Mo [Im-3m], H migration by the interstitial mechanism, path: the lowest for long-range travel; r²SCAN (remark: the same calculation in PBEsol missed its lab check); lowest principal component of the activation elastic dipole tensor, transition state minus the orientation average of the ground state (positive if the crystal expands): -2.4 eV; second-largest eigenvalue of the migration dipole tensor P_sad − ⟨Pgs⟩, ground state averaged over its orientations, positive sign for dilation: 0.0 eV; highest principal value of the activation elastic dipole tensor (saddle point minus orientation-averaged ground state, positive for expansion): 2.8 eV
gaseous NiCl2(SMe2)⁻, doublet, anion of: dichloro(dimethyl sulfide)nickel; ωB97X-D3(BJ); net atomic charge of nickel in the Hirshfeld scheme: -0.09 e; Hirshfeld net atomic charge on each chlorine: -0.48 e; Hirshfeld charge on the dimethyl sulfide ligand: 0.06 e; Hirshfeld spin density on Ni: 0.92; Hirshfeld spin population on each Cl atom: 0.02; Hirshfeld spin population on the dimethyl sulfide ligand: 0.03
CH2C(CH)O* → CH2CO* + CH* on Ni(111); r2SCAN+rVV10//rev-vdW-DF2 (remark: not checked against measurements); reaction energy relative to isolated adsorbed species, without coadsorbate interactions: 0.01 eV
bare Ru(0001) versus methylated amorphous SiO2 (a model of SiOCH), with 2.8 Si-CH3 and 1.4 OH per nm², initial uptake of bis(ethylcyclopentadienyl)ruthenium after the inhibitor hexafluoroacetylacetone (enol) (100 Pa; a layer with a one-molecule gap in each cell wherever it stays), precursor at 10 Pa; transition-state theory on optB88-vdW//r2SCAN+rVV10 (no better than guessing on published processes) (remark: r2SCAN+rVV10 missed its lab check on sticking probabilities; first steps on ideal surfaces, not a film's selectivity; one patch of a glass that a learned potential made; the limits are for a further step that takes 1 s or no time; the slab may have a lower form; this approach missed its lab check on selectivity; uptake on Ru(0001) may be too high; uptake on SiOCH may be too high); lower bound on the uptake rate on Ru(0001) relative to that on SiOCH at 150 °C, as log10: 14.4; upper limit of log10(R_Ru(0001)/R_SiOCH) for uptake at 150 °C: 18.1
fluorine-on-oxygen substitutional defect in InGaZnO4 (amorphous, 3 K/ps cooling), at an O site originally bonded to Ga at 1.84 Å, In at 2.06 Å, In at 2.12 Å; HSE06 (relaxed in HSE06) (remark: a learned potential made the glass; not checked against measurements; one site in one model); O vacancy filling energy relative to ½F2 (q = 0 empty, q = +1 filled, EF at the CBM, negative if exothermic): -4.16 eV; O vacancy filling energy relative to ½F2 (q = +2 empty, q = +1 filled, EF at the CBM, negative if exothermic): -4.33 eV
clean (100) facet of MgO, etch step PF3(g) → F (on 2 Mg) + PF2 (on 2 Mg and 1 O) (PF3 breaking its P-F bond), 1.41 nm² cell; rev-vdW-DF2//r2SCAN+rVV10 (remark: not checked against measurements; the path starts from an adduct; the product is barely a minimum; the saddle covers only a later part of the step; the saddle covers only part of the step; the saddle may be that of another motion); backward barrier: 0.00 eV
β-Si3N4 [P63/m, hexagonal], zirconium substituting for silicon, charge -1, spin 1/2, about Cs symmetry, nucleus: Si with 4 N at 1.67 to 1.74 Å, 3.25 Å from the atom with the most spin; r2SCAN on HSE06 geometries (remark: the isotropic part lacks core polarization); isotropic hyperfine interaction with the ²⁹Si nucleus: -20.1 MHz; A_dip(²⁹Si) (A∥ = A_iso + 2A_dip): -1.33 MHz
amorphous oxide with a metal composition of In:Ga:Zn = 5:1:3, O atom (bonded to 3 In and 1 Zn; 3.01 Å from the defect) at interstitial H (charge +1; as a hydroxyl; nearest metals Zn at 2.6 Å, In at 2.8 Å, Zn at 2.8 Å, In at 2.9 Å and Ga at 3.0 Å); HSE06 on r2SCAN geometries (remark: such values missed their lab check; a learned potential made the glass; includes a lasting rearrangement of the glass); ¹⁷O NMR quadrupolar coupling parameter C_Q: 3.43 MHz
the reaction CH3C(N)NC(CH2)CH2O* → CH3C(N)NC(CH2)CH2* + O* on Cu(111); rev-vdW-DF2; d(C–O) at the transition state for the bond being cleaved: 2.10 Å; absolute value of the transition-state imaginary frequency, frozen slab: 263 1/cm; net QTAIM charge on the adsorbate in the transition state: -1.74 e; ΔE_ZPE‡ for the forward reaction: -0.09 eV
amorphous InGaZnO4 with an amorphous SiO2 overlayer (model #2), Ga atom (bonded to 5 O at 1.82 to 2.17 Å; 5.7 Å into the amorphous InGaZnO4 from the interface) in a stack; r2SCAN ΔSCF on HSE06 geometries (remark: atoms' shifts narrowly missed their lab check; one small model of the interface); EB − ⟨EB⟩ for Ga 2p (average taken inside the amorphous InGaZnO4): -0.18 eV
ZnTe [F-43m], interstitial Cr, with the pure elements as reservoirs; r2SCAN+rVV10 with HSE06 band edges (remark: a lower state may be missing; not checked against measurements); formation energy for EF in the middle of the band gap: 1.79 eV; defect charge state q (EF at midgap): 1 e
zinc-blende Si0.5Ge0.5, interstitial oxygen atom next to boron substituting for germanium, an ordered alloy, charge -1, atom: O with 1 B at 1.41 Å and 1 Si at 1.59 Å, part of the defect; HSE06 ΔSCF on r2SCAN geometries (remark: such values missed their lab check; one k-point can split like atoms by about 0.3 eV); O 1s XPS chemical shift vs. interstitial O (q = 0): 0.17 eV
hexagonal wurtzite Al0.67Sc0.33N(0001) slab between the Ti-terminated (111) surfaces of two TiN electrodes shorted together, 8 cation planes thick, ordered alloy with zigzag chains of the rarer cation, rock-salt TiN strained to fit the film, abrupt single-domain model, with 2/3 N added for each outermost cation at its top interface; TASK on r2SCAN+rVV10 geometries (remark: not checked against measurements; the electrode is strained by up to 5.6%; an electrode reconstructed); difference in electron barrier height averaged over both contacts (upward minus downward polarisation): -0.66 eV
reaction Ru(C6H6)(chd)* + O* → Ru(cyclo[CH2CHCHCHCHCH])(C6H6)* + OH* on Ru(0001), chd: 1,3-cyclohexadiene; RPBE//rev-vdW-DF2 (remark: this method puts whole depositions too far uphill); reaction energy relative to isolated adsorbed species, without coadsorbate interactions: -0.32 eV
bare RuAl(110), surface Ru atom (bonded to H, 6 Al and 4 Ru, and to C of the adsorbate; 0.1 Å above the adsorbate-free surface's top heavy atom; one of 2 alike) beside intact adsorbed MgCp2, coverage 1.00 per nm²; RPBE ΔSCF on r2SCAN+rVV10 geometries (remark: its lab check passed, but had no case like this; partly dissociated, with a bond stretched by over 18%; its calibration, in a metal, may not carry over; at best metastable, as a reacted form is lower); Ru 3d5/2 binding energy (referenced to the Fermi level, calibrated to one measured line): 278.73 eV
gas-phase formation of AlH(CH3O)(CH3) and CH4 from AlH(CH3)2 and CH3OH by protonolysis; ωB97X-D3(BJ); bond length r(Al–C) (reactant 1, reacting bond): 1.95 Å; Mayer bond index for the Al-C bond that reacts in the first reactant: 1.06; Hirshfeld stockholder charge of the first reactant's aluminum atom: 0.55 e; bond distance d(H–O) (reactant 2, reacting bond): 0.96 Å; H-O Mayer BO (reacting bond, reactant 2): 0.98
gaseous SeF6, name: selenium hexafluoride; B2GP-PLYP-D3(BJ)//ωB97X-D3(BJ) (remark: not checked against measurements); vertical ionization energy: 15.40 eV; adiabatic ionization potential (cation consists of loosely bound fragments): 14.33 eV; vertical electron affinity: 1.51 eV; anion vertical detachment energy: 4.47 eV
gaseous GeCl2(NEt2)⁺, singlet, cation of: dichloro(diethylamido)germanium; ωB97X-D3(BJ) (remark: the ion is at best metastable); germanium–chlorine distance (centre to ligand): 2.056 Å; d(Ge–N): 1.726 Å; angle subtended at Ge by two Cl atoms: 118 °; Cl-Ge-N bond angle: 121 °
amorphous SiO2 with 4.1 OH per nm², reaction [CHO2]* + Ru(EtCp)2 → EtCp* + [CHO2]Ru(EtCp) (Ru(EtCp)2 = bis(ethylcyclopentadienyl)ruthenium) at a full inhibitor layer of HCOOH (bound by HCOOH + OH* → CHO2* + H2O; 4.1 per nm²), 1.45 nm² cell; optB88-vdW//r2SCAN+rVV10 (remark: not checked against measurements; from a constrained structure, not a true saddle; one patch of a glass that a learned potential made; the slab has a lower form); apparent activation energy relative to the separated reactants: 2.11 eV; activation barrier from the adsorbed state: 3.17 eV
Cl-passivated Si(001)-(2×1) with rebonded SB step edges, reaction H2(g) + Cl* → H* + HCl(g) (exchange with a surface group; the two bonds swap partners) at a surface Si atom that is rebonded to a step, 4.73 nm² cell; ωB97M-V//r2SCAN+rVV10 with a CCSD(T) cluster correction (remark: not checked against measurements; includes a rearrangement after desorption); desorption energy of the gaseous product: -0.03 eV
gas-phase electron-impact dissociative ionization SiF3(NH3) + e⁻ → F⁺ + SiF2(NH3) + 2e⁻; CCSD(T)//ωB97X-D3(BJ) (remark: not checked against measurements); Eth (thermochemical, 0 K): 21.60 eV
monoclinic HfO2 [P21/c], interstitial Mo, net spin 2 μB at charge +4 and 1 μB at charge +3; DD-r2SCAN (remark: the spin is unsure; an unsure charge correction; the host also self-traps holes; such values missed their lab check); Eem^vert (h⁺ capture, initial q = +3): 1.56 eV; optical ionization energy (vertical) for hole detrapping from charge +4: 3.31 eV
La,Ti-codoped polar orthorhombic (Pca2_1) HfO2 with La on 12.5% and Ti on 6.25% of the cation sites and compensating vacancies on 3.12% of the O sites, stress-free, one quasi-random Hf26La4Ti2O62 cell, single domain, axis 1 the long one and 3 along the polarization as counted from fluorite; HSE06 (remark: not checked against measurements; the polar phase is strongly distorted); piezoelectric tensor component e31: -1.37 C/m²; piezoelectric tensor component e32: -0.58 C/m²; piezoelectric tensor component e15: -0.31 C/m²; piezoelectric tensor component e24: 0.39 C/m²
CH3NHCH adsorbed on Si-terminated CoSi2(111); rev-vdW-DF2; sum of net atomic Bader charges over the adsorbate: -0.92 e; ΔΦ (after minus before adsorption) at one adsorbate per 1.12 nm²: -0.94 eV; harmonic ν_max of the adsorbate: 3225 1/cm
NiAs-type CuSn [P63/mmc, hexagonal]; LAK (remark: not checked against measurements); ballistic-limit conductance per cross-sectional area, current crossing the (0001) plane: 0.778 ×10¹⁵ S/m²; ballistic-limit conductance per cross-sectional area, current crossing the (10-10) plane: 0.809 ×10¹⁵ S/m²; ballistic-limit conductance per cross-sectional area, current crossing the (11-20) plane: 0.809 ×10¹⁵ S/m²; ballistic-limit conductance per cross-sectional area, current crossing the (10-11) plane: 0.783 ×10¹⁵ S/m²; mean ballistic G/A, averaged over all planes: 0.784 ×10¹⁵ S/m²
single Mo atom on free-standing graphene with an O-doped divacancy (4 rim C atoms replaced by O); RPBE on r2SCAN+rVV10 geometries (remark: the same calculation in r2SCAN+rVV10 missed its lab check; a lower state that displaces an atom of the sheet isn't counted); binding energy at the most stable site, relative to the free atom (positive = bound): 1.26 eV; lowest-energy-site energy with respect to an adatom on the pristine monolayer: -1.43 eV
hydroxylated m-ZrO2(-111) with 4.5 × 10¹⁴ bridging OH/cm², reaction [C4H10O3P]H* + MoO2Cl2 → [C4H10O3P]MoO2Cl* + HCl at a full inhibitor layer of butylphosphonic acid (bound by BuPO3H2 + OH* → PC4H10O3* + H2O; 4.5 per nm²), 1.33 nm² cell, gas at 10 Pa; transition-state theory on optB88-vdW//r2SCAN+rVV10 (remark: not checked against measurements; a chelated product may be lower; an unconfirmed saddle; the reference layer relaxed to a lower form; with estimated vibrations); lg(k_rev/s⁻¹), T = 400 °C: 8.2
HfSiO4 [I41/amd, tetragonal], antisite silicon on the hafnium sublattice, in its lowest form at each charge; r²SCAN (remark: not checked against measurements); E(-2/-1) - E_VBM: 4.76 eV; dε(-1/-2)/dP, referenced to the VBM: 51 meV/GPa; pressure coefficient of the (-1/-2) transition level relative to the conduction band, as depth below the CBM: -26 meV/GPa
4H-SiC [P63mc], Nb on Si's site, 4H polytype, quasi-cubic (k) Si site, charge +1, no free-carrier scattering, 1e20 defects/cm³; PBEsol (partly with r2SCAN force constants) + T-matrix and Boltzmann transport (remark: the same calculation in r2SCAN missed its lab check on dopants that give free carriers; the defect's scattering is probably a little low; from a small supercell, whose images affect the defect strongly); κL (⊥ c, 300 K): 167 W/(m·K); lattice thermal conductivity along the c axis at 300 K: 145 W/(m·K)
V2GaC [P63/mmc, hexagonal], averaged over orientations, single crystal with fully diffuse surfaces; RPBE + a Boltzmann size-effect model (remark: not checked against measurements; its bulk resistivity comes from a calculation that missed its lab check); line resistivity at 295 K (5 nm CD, aspect ratio 1): 49.9 uOhm cm; line resistivity at 295 K (10 nm CD, aspect ratio 1): 36.4 uOhm cm; line resistivity at 295 K (20 nm CD, aspect ratio 1): 29.7 uOhm cm; line resistivity at 295 K (50 nm CD, aspect ratio 1): 26.0 uOhm cm
In-substituted wurtzite AlN (8.33% cation-site substitution), (0001) film at +1% biaxial strain, one quasi-random Al44In4N48 cell, lowest unconstrained path found for polarization reversal in 48 formula units; r2SCAN+rVV10 (remark: not checked against measurements); switching barrier Eb: 89.3 meV per formula unit
the gas-phase dissociative electron attachment e⁻ + CoHCl2 → CoCl2⁻ + H; B2GP-PLYP-D3(BJ)//ωB97X-D3(BJ) (remark: not checked against measurements; spin-contaminated); Eth (thermochemical, 0 K): -1.86 eV